First-principles data

When a free-standing 2D crystal of Pb3CdO4 (+2.4% in-plane biaxial strain) is calculated with LDA (remark: doubtful), the electron affinity is 3.02 eV.
We ran SevenNet-0 (machine-learned potential) on InC in P63mc and found that its lowest optical phonon at the zone centre (negative if imaginary) is 50.75 cm⁻¹.
We ran PET-OMat-S (machine-learned potential) on cubic FeVSb and found that its energy of formation is -0.20 eV/atom.
We ran PBE on Co4YB in P6/mmm, hexagonal and found that its lattice constant a is 5.009 Å and its lattice constant c is 6.815 Å. Experiment gives it a = 5.026 Å (CeCo4B type, 298 K).
We ran PBE on SnGe2 in P-6m2, hexagonal (under biaxial strain of -1% in the (0001) plane) and found that its lattice constant a is 4.229 Å, its lattice constant c is 21.23 Å, its density is 5.332 g/cm³, its mean distance to the nearest neighbour is 2.556 Å, its shortest distance from Ge to its first shell of neighbours is 2.492 Å and its longest distance from Ge to its first shell of neighbours is 2.694 Å.
When RbH8InN4 in P4/n is calculated with SevenNet-l3i5+D3(BJ) (machine-learned potential) (remark: without LO-TO splitting), the top optical phonon is 3479 cm-1.
When Y2Mg3As4 in P-43m, cubic (under biaxial strain of +0.75% in the (001) plane) is calculated with LDA, the mean electron mass is 0.40 m_e.
We ran HSE06@PBE on Zn3Cd3Se2Te4 in P3m1, trigonal and found that its computed smallest direct gap is 0.857 eV.
We ran MACE-MPA-0 (machine-learned potential) on Ba3HfSn2O9 in P4/mmm (remark: without LO-TO splitting) and found that its top optical phonon is 667 cm-1.
We ran PBE+D3 on beta-Si3N4 in P63/m (+1.5% uniaxial strain along [0001], other dimensions held) and found that its hole mass (harmonic mean over directions) is 0.974 m_e.
When ZnHgSe2 in P63mc, hexagonal is calculated with r²SCAN, the energy of formation is -0.52 eV/atom.
We ran PBEsol on CaMgFeH6 in F-43m (-1.5% biaxial strain in the (110) plane) and found that its lowest optical phonon at the zone centre (negative if imaginary) is 178.0 cm⁻¹.
We ran PBEsol on Al3In3P5As in P3m1, trigonal and found that its computed band gap is 0.84 eV.
When t-tellurium (under biaxial strain of +0.75% in the (0001) plane) is calculated with PBE+D3(BJ), the energy relative to the unstrained cell is 0.418 meV/atom and the mean in-plane stress, positive in tension is 0.295 GPa.
We ran PBEsol on TiLa2CaO6 in P21/c, monoclinic (ε_[010] = -0.75%, uniaxial) and found that its longest distance from La to its first shell of neighbours is 2.941 Å and its mean transverse strain is 0.254 %.
When γ-copper monobromide is calculated with PBEsol+D3(BJ) (remark: doubtful), the bulk modulus is 67 GPa. Experiment gives it a bulk modulus of 38.7 GPa.
We ran PBE+D3 on LaCuSTe in P21/c (-1.5% biaxial strain in the (010) plane) and found that its computed band gap is 0.35 eV.
When ZrHfMg2O6 in P4/mmm, tetragonal is calculated with r²SCAN (remark: doubtful), the hole mass (harmonic mean over directions) is 1.624 m_e.
When Sn2N2S in P63/mmc, hexagonal is calculated with PET-OMAD-S (machine-learned potential), the volume is 14.9 Å³/atom.
We ran revPBE on Sn6AgCuAu4 in P3m1, trigonal (ε_[0001] = +1.5%, uniaxial) and found that its density of states within about 0.4 eV of the Fermi level is 0.338 states/eV per atom.
When alpha-Fe2O3 in R-3c (+4.5% biaxial strain in the (0001) plane, other dimensions held) is calculated with PBE (remark: doubtful: the run may have ended in a false, metastable or unconverged electronic or spin state), the mean electron mass is 4.12 m_e.
We ran HSE06@PBE on GaZnPS in R3m, rhombohedral (under biaxial strain of -0.5% in the (0001) plane) and found that its computed band gap is 2.68 eV.
We ran PBE+D3(BJ) on PbGeAs2 in P3m1, trigonal and found that its energy of formation is 0.14 eV/atom.
When PdCoFe2 in R3m, rhombohedral is calculated with EAM (force field), the bulk modulus is 147 GPa.